| Crystal | Space group | Case | Theory | Remark | Result |
|---|---|---|---|---|---|
| trigonal Sr<sub>3</sub>FeNb<sub>2</sub>O<sub>9</sub> | P-3m1 | - | PBEsol+DMFT | - | largest local d moment surviving at long times in the paramagnet 3.788 μB; largest instantaneous d-shell magnetic moment 3.824 μB |
| trigonal AuCuIn<sub>2</sub>Sn<sub>4</sub> | P3m1 | - | r2SCAN | doubtful | near-Fermi-level density of states (DOS, window half-width ≈ 0.2 eV) 0.366 states/eV per atom |
| Mo4Ru5Al | P4/mmm | +2.25% shear strain between [100] and [001] | OFR2 | - | near-Fermi-level density of states (DOS, window half-width ≈ 0.2 eV) 0.970 states/eV per atom |
| Pt2CuAl | P2/m | - | r2SCAN | - | near-Fermi-level density of states (DOS, window half-width ≈ 0.2 eV) 0.432 states/eV per atom; mean carrier speed at the Fermi energy 5.309 10⁵ m/s |
| AgInSn | C2/m | -1% uniaxial strain along [001] | r2SCAN | - | near-Fermi-level density of states (DOS, window half-width ≈ 0.2 eV) 0.435 states/eV per atom |
| VSCl | C2/m | - | r²SCAN+D3(BJ) | doubtful: the average over energy may be far from the value at the Fermi level itself, and can even change the other way | near-Fermi-level density of states (DOS, window half-width ≈ 0.2 eV) 0.543 states/eV per atom |
| cubic HfRuRhIn | P-43m | +3% equibiaxial strain in (111), other strain components zero | GAM | - | total energy per atom referenced to zero strain 33.72 meV atom⁻¹; average in-plane normal stress (+ tensile, − compressive) 10.68 GPa |
| SrAg2SnS4 | I222 | -2.4% uniaxial strain along [010] | r2SCAN | - | theoretical smallest direct gap 1.182 eV |
| rhombohedral Mg<sub>2</sub>ScSbO<sub>6</sub> | R3 | - | SevenNet-0 (machine-learned potential) | - | average volume per atom 11 Å^3/atom |
| tetragonal MnIn<sub>2</sub> | P4/mmm | - | optPBE-vdW | - | incompressibility 58 GPa |
| monoclinic OsRuFe<sub>2</sub>P<sub>4</sub> | Pm | - | r2SCAN | - | average volume per atom 12 Å^3/atom |
| Zr2CN | C2/m | - | PBEsol | - | average volume per atom 12 Å^3/atom |
| chalcopyrite AgAlSe<sub>2</sub> | I-42d | - | MN15-L | - | effective mass of electrons 0.18 m₀ |
| monoclinic Pb<sub>3</sub>Sb<sub>2</sub>O<sub>8</sub> | C2/m | biaxially strained by +1.5% in the (001) plane | LDA | - | hole eff. mass (directional harmonic avg.) 1.339 m₀ |
| Ti2FePtCo2Al2 | P-4m2 | - | LDA | - | net spin moment 0.1 μ_B/atom |
| trigonal Cr<sub>6</sub>Al<sub>2</sub>O | P-3m1 | - | LAK | doubtful: it includes the strain energy of another functional's geometry | E<sub>form</sub> 0.2 eV/atom |
| tetragonal Y<sub>4</sub>AuHg | P4/mmm | - | SCAN+rVV10 | - | E<sub>form</sub> -0.6 eV/atom |
| hexagonal Fe<sub>3</sub>Ir | P6<sub>3</sub>/mmc | biaxially strained by -1.5% in the (0001) plane | vdW-DF-cx | - | near-Fermi-level density of states (DOS, window half-width ≈ 0.2 eV) 1.183 states/eV per atom |
| orthorhombic CoPt<sub>6</sub>Pd<sub>5</sub> | Cmmm | - | TASK | - | near-Fermi-level density of states (DOS, window half-width ≈ 0.4 eV) 1.061 states/eV per atom; spin polarization near E<sub>F</sub> -36.46 %; maximum spin magnetic moment on a single atom 2.429 μB |
| trigonal Na<sub>2</sub>IrF<sub>6</sub> | P-31m | under 10 GPa pressure | PBEsol | - | net spin moment 0.1 μ_B/atom |
| α-KrF<sub>2</sub> | - | under 4 GPa pressure | DD-r²SCANH | - | theoretical smallest direct gap 7.644 eV |
| Mg2YTaO6 | R3 | - | r²SCAN+rVV10 | doubtful: it includes the strain energy of another functional's geometry | E<sub>form</sub> -3.4 eV/atom |
| monoclinic Au<sub>2</sub>AgCu<sub>2</sub>Sn<sub>2</sub> | C2/m | - | PET-OMAD-S (machine-learned potential) | - | average volume per atom 18 Å^3/atom |
| orthorhombic W<sub>2</sub>B<sub>3</sub> | Cmcm | - | LDA+SOC | - | near-Fermi-level density of states (DOS, window half-width ≈ 0.2 eV) 0.389 states/eV per atom |